Computed values

hydroxylated monoclinic ZrO2(-111) surface (4.5 bridging OH/nm²), surface Zr atom (bonded to 6 O, and to O of the adsorbate; 1.3 Å below the adsorbate-free surface's top heavy atom) beside the adsorbed product of the step O-Hf(NEtMe)3* + H2O → O-Hf(NEtMe)2(OH)* + HNEtMe (earlier: Hf(NEtMe)4 binds at O-H and loses NEtMe as HNEtMe), coverage = 0.75/nm2 / r2SCAN+rVV10 (remark: the product may have lower forms) / smallest bonded Zr–O distance: 2.06 Å / length of the longest zirconium–oxygen bond: 2.24 Å / zirconium–oxygen bond distance to the adsorbate: 2.21 Å